DFT-PBE gives a neutral O vacancy (next to 2 Ta) in K2TaNbO6 [P4/mmm] (30-atom cell) (remark: doubtful: the moment doesn't fit the electron count, so bands are partly filled on this k-mesh) a calculated widest gap near the Fermi level of 1.720 eV and a calculated gap between filled and empty levels of 0.000 eV. As measured, undoped KTa0.5Nb0.5O3 (alloy) has a band gap of 3.6 eV.
DFT-r2SCAN predicts that a neutral Zn vacancy in ilmenite-type ZnGeO3 [R-3] (40-atom cell) has a calculated widest gap near the Fermi level of 3.317 eV and a calculated gap between filled and empty levels of 0.000 eV.
SevenNet-l3i5 (machine-learned potential) predicts that Li2GeO3 [Cmc21] has a formation energy of -1.98 eV per atom.
DFT-PBE predicts that tetragonal MgCdTe2 [I-42d, No. 122] has a density of 4.606 g/cm³, a mean distance to the nearest neighbour of 2.829 Å, a lattice constant a of 6.556 Å, a lattice constant c of 13.15 Å and a mean distance from Mg to its 4 nearest neighbours of 2.816 Å.
DFT-PBEsol gives the orthorhombic TiZrSi2(010) surface [Pmn21, No. 31] (20.1-Å-thick slab) a mean distance to the nearest neighbour of 2.510 Å, a distance between the film's outermost nuclei of 18.57 Å and a shortest distance between two atoms of 2.399 Å.
DFT-PBEsol gives the point defect La_Zr in tetragonal zirconium(IV) oxide (1-in-8 replacement) a substitution energy of 2.90 eV.
WC+SOC predicts that cubic ScCsBr3 [Pm-3m, No. 221] has a density of states within about 0.4 eV of the Fermi level of 0.531 states/eV per atom.
DFT-PBEsol gives a sheet of HfZr3S2Se4Te2 an energy of mixing from Hf2SSe2Te and Zr2SSe2Te as such sheets of -0.224 meV/atom.
DFT-PBE predicts that the neutral point defect Ge_Si (next to 4 C) in trigonal GeSi2C2Sn [P3m1, No. 156] (24-atom host supercell, chemical potentials taken from the elemental phases) has a formation energy of 0.60 eV.
DFT-PBEsol predicts that a (001) slab of tetragonal LiGaO2 (lithium metagallate) [I41/amd, No. 141] (10.7-Å-thick slab) has a mean distance to the nearest neighbour of 1.973 Å, a distance between the film's outermost nuclei of 8.937 Å and a shortest distance between two atoms of 1.916 Å.
optB88-vdW predicts that a two-dimensional structure of 1T-chromium ditelluride (4-layer stack) has a net magnetic moment of 0.82 μB per atom.
rSCAN gives a sheet of Pb2Sn2SO3 an electron affinity of 2.53 eV.
DFT-PBE predicts that the neutral point defect Si_Hf in orthorhombic TiHfSi4 [Amm2, No. 38] (30-atom host supercell, chemical potentials taken from the elemental phases) has a formation energy of 3.97 eV.
DFT (LDA) predicts that the (11-20) surface of GaAlN2 [P3m1] (9.4 Å film) has an ionization potential of 6.13 eV.
PBE+D3(BJ) gives P substituting for S in Ga4Te2SeS [P3m1] (1 in 4) (remark: doubtful) a net spin moment of the cell of 0.212 μB and a largest spin moment on one atom of 0.026 μB.
optB88-vdW gives cubic InMo6As [Pm-3, No. 200] a density of states within about 0.4 eV of the Fermi level of 0.548 states/eV per atom.